Formula	Symmetry	System	Functional	Result
Ni3Ti	Pm-3m, cubic	on the lattice of TiIr3	r2SCAN meta-GGA	mean NN distance 2.728 Å; mean distance between the nickel site and the 12 closest atoms 2.728 Å
bixbyite indium(III) oxide	Ia-3, cubic	+2.4% biaxial strain in the (001) plane, other dimensions held	r2SCAN meta-GGA	mean NN distance 2.176 Å; shortest bond length from In to its first coordination sphere 2.170 Å; distance from indium to the furthest atom in its first coordination sphere 2.258 Å
beta-SrCN2	R-3m	+5.4% shear strain between [11-20] and [0001]	HSE06 hybrid DFT	mean NN distance 1.581 Å; shortest bond length from C to its first coordination sphere 1.228 Å; distance from carbon to the furthest atom in its first coordination sphere 1.228 Å
Al2FeMn	P4/mmm, tetragonal	+2% biaxial strain in the (100) plane, other dimensions held	GGA-PBEsol	mean NN distance 2.499 Å; shortest bond length from Al to its first coordination sphere 2.462 Å; distance from aluminum to the furthest atom in its first coordination sphere 2.909 Å
CoVSi	F-43m, cubic	+2.4% biaxial strain in the (001) plane, other dimensions held	r2SCAN meta-GGA	mean NN distance 2.368 Å; shortest bond length from Co to its first coordination sphere 2.368 Å; distance from cobalt to the furthest atom in its first coordination sphere 2.368 Å
GaB2	P6/mmm, hexagonal	on the lattice of AlB2	GGA-PBEsol	mean NN distance 1.947 Å; mean distance between the gallium site and the 12 closest atoms 2.378 Å
Ga4AlN2As3	R3m	on the lattice of Ga4AlN2P3	r2SCAN meta-GGA	mean NN distance 2.098 Å; mean distance between the arsenic site and the 4 closest atoms 2.315 Å
TlPbTeBr	R3m	on the lattice of TlPbTeCl	r2SCAN meta-GGA	mean NN distance 3.204 Å; mean distance between the bromine site and the 6 closest atoms 3.296 Å